Simulation summary

[PET-OMAD-S+D3(BJ) (machine-learned potential)] CsAg3S2 (space group C2/m), (100) surface, 21.9 Å film: surface energy per unit area = 0.92 J/m^2
[DFT (LDA)] orthorhombic titanium cobalt silicide (TiCoSi) (space group Pnma), (100) surface, 12.1-Å-thick slab (remark: doubtful: it includes the strain energy of another functional's geometry): surface energy per unit area = 3.08 J/m^2